formula & case & theory & computed band gap (at the transition state) [eV] \\
\hline
wurtzite AlN co-doped with Mg (8.33% of cation sites) and Si (8.33% of cation sites) & (0001) film, biaxial strain ε = +2%, one Al$_{40}$Mg$_{4}$Si$_{4}$N$_{48}$ quasirandom cell, lowest-lying unconstrained +P to −P path found, 48 f.u. & HSE06 on r²SCAN+rVV10 geometries & 4.23 \\